DFT results

[r2SCAN molecular dynamics] GaP (F-43m), primary knock-on phosphorus atom, bonded to 4 Ga, 144-atom cell at 0 K, kicked along [1 0.08 0.09], 55° from pointing at a bonded neighbour, on a line that passes 1.4 Å from the Ga atom 4.3 Å ahead, one trajectory after a recoil of 15.7 eV: number of surviving Ga vacancies = 0.00, number of surviving P vacancies = 1, number of displaced atoms remaining (interstitial, off-site or antisite) = 3, number of atoms that replaced another atom of the same element = 0.00, final PKA distance d_final from its starting site = 4.2 Å